Computed values

Task: estimate the r²SCAN result for PtNi3 [C2/m, #12].
Answer: elastic constant (C46) 29.7 GPa